DFT results

Within DFT (r2SCAN), cubic Ca2NH (dicalcium nitride hydride) in Fd-3m is found to have a constant-volume specific heat (Cv, 298 K) of 0.792 J/(g K).
Within DFT (r2SCAN), B2CS in I-42d is found to have a constant-volume specific heat (Cv, 298 K) of 0.757 J/(g K).
Within r²SCAN+rVV10, hexagonal LaHICl in P6_3mc is found to have a constant-volume specific heat (Cv, 298 K) of 0.260 J/(g K).
C3H4KN7O in P21 was studied in r²SCAN+rVV10, where its constant-volume specific heat (Cv, 298 K) equals 0.915 J/(g K).
orthorhombic Li3FeF6 (trilithium hexafluoroferrate) in Pna2_1 was studied in r²SCAN+U, where its constant-volume specific heat (Cv, 298 K) equals 1.07 J/(g K).
Within r²SCAN+rVV10, triclinic SnBSe3 in P1 is found to have a constant-volume specific heat (Cv, 298 K) of 0.298 J/(g K).
Within DFT (r2SCAN), monoclinic KNaV2O6 in C2/c is found to have a constant-volume specific heat (Cv, 298 K) of 0.725 J/(g K).
trigonal SrIrTeO6 in P312 was studied in DFT (r2SCAN), where its constant-volume specific heat (Cv, 298 K) equals 0.335 J/(g K).
Within r²SCAN+rVV10, triclinic C2H5CdN3O5S in P-1 is found to have a constant-volume specific heat (Cv, 298 K) of 0.688 J/(g K).
Within DFT (r2SCAN), rhombohedral Zn3Al2S6 in R3 is found to have a constant-volume specific heat (Cv, 298 K) of 0.540 J/(g K).
wurtzite-stannite Cu2HgGeS4 in Pmn21 was studied in DFT (r2SCAN), where its constant-volume specific heat (Cv, 298 K) equals 0.345 J/(g K).
Within r²SCAN+U+rVV10, rhombohedral CrBr3 (chromic bromide) in R-3 is found to have a constant-volume specific heat (Cv, 298 K) of 0.323 J/(g K).
monoclinic BaSr2CaSe4 in P2/m was studied in r²SCAN+rVV10, where its constant-volume specific heat (Cv, 298 K) equals 0.290 J/(g K).
Within DFT (r2SCAN), Sr2CuTeO6 in I4/m is found to have a constant-volume specific heat (Cv, 298 K) of 0.433 J/(g K).
Within r²SCAN+U+rVV10, triclinic InSnVF6 in P1 is found to have a constant-volume specific heat (Cv, 298 K) of 0.494 J/(g K).
La2P3N7 in C2/c was studied in DFT (r2SCAN), where its constant-volume specific heat (Cv, 298 K) equals 0.395 J/(g K).
MgZnTe2 in I-42d was studied in r²SCAN+rVV10, where its constant-volume specific heat (Cv, 298 K) equals 0.275 J/(g K).
epsilon-zinc dihydroxide was studied in DFT (r2SCAN), where its constant-volume specific heat (Cv, 298 K) equals 0.690 J/(g K).
cubic Ca6PtO8 in Fm-3m was studied in DFT (r2SCAN), where its constant-volume specific heat (Cv, 298 K) equals 0.539 J/(g K).
rhombohedral Ba7Ti2Nb4O21 in R-3m was studied in DFT (r2SCAN), where its constant-volume specific heat (Cv, 298 K) equals 0.387 J/(g K).
Within DFT (r2SCAN), tetragonal NaCuSe in P4/nmm is found to have a constant-volume specific heat (Cv, 298 K) of 0.436 J/(g K).
Within DFT (r2SCAN), cubic LaNiBi in F-43m is found to have a constant-volume specific heat (Cv, 298 K) of 0.180 J/(g K).
hexagonal Zr2Br3Cl3 in P-62m was studied in r²SCAN+rVV10, where its constant-volume specific heat (Cv, 298 K) equals 0.356 J/(g K).
Within r²SCAN+U, Li2BaMnV2O8 in P-3 is found to have a constant-volume specific heat (Cv, 298 K) of 0.598 J/(g K).